Calculated properties

## reaction Ru(PhEt)(chd)* → Ru(cyclo[CH2CHCHCHCHCH])(PhEt)* + H* on Ru(10-15) precovered with 1.2 PhEt per nm², 1.69 nm² cell, PhEt: ethylbenzene, chd: 1,3-cyclohexadiene
harmonic transition-state theory on RPBE//rev-vdW-DF2 results
remark: may be too fast, as any rise to the separated fragments isn't counted
base-10 logarithm of the reaction probability per incident gas molecule at 300 °C, if not blocked by the layer: 0.0

## Mo(C6H6)(CO)3* dissociation into Mo(C6H6)(CO)2* and CO* on Mo(110) with 9.1 preadsorbed NH per nm², surface cell area 1.75 nm²
harmonic transition-state theory on rev-vdW-DF2 results
remark: this method missed its lab check on clean surfaces' barriers; the barrier may be too high, as the path starts above the reactants' lowest state; counts from the reactant's rearranged layer; the top may be too high, as its layer is in a higher form than the reactant's; may be too fast, as any rise to the separated fragments isn't counted
base-10 logarithm of the reaction probability per incident gas molecule at 300 °C, if not blocked by the layer: 0.0